r2SCAN+rVV10 run on Sr3MgTe4 (P4/mmm) finished: shear modulus = 24 GPa, Young's modulus = 59 GPa
r2SCAN+rVV10 run on RbLaS4 (P4/nbm), (110) surface (remark: may be polar) finished: surface energy = 1.0 J/m²